First-principles data

Task: estimate the DFT-LDA result for a sheet of WSTe (two layers, turned 180°, S over Te).
Answer: interlayer binding energy of the bilayer 0.097 J m⁻²